Calculated properties

- F-covered Cu(110) at a coverage of 11.2 F atoms/nm², starting from the clean surface, 0.72 nm² surface cell: r2SCAN+rVV10 (remark: a rebuilt layer, which a real surface needn't reach) mean QTAIM (Bader) atomic charge in the starting surface, surface Cu subsequently bonded to 1 added F -0.01 e, average Bader charge on surface Cu atoms with 1 added F, after surface modification 0.20 e, pre-modification average Cu–Cu back-bond distance (bonds that remain unbroken) at surface Cu sites that bind 1 added F 2.516 angstrom, mean Cu–Cu back-bond length after modification, intact back bonds of surface Cu bonded to 1 added F 2.522 angstrom
- gas-phase dissociative ionization e⁻ + Zr(CH2SiMe3)Cl3 → ZrCl3⁺ + CH2SiMe3 + 2 e⁻: r2SCAN-D4//ωB97X-D3(BJ) (remark: not checked against measurements) reaction threshold energy from thermochemistry at 0 K 10.78 eV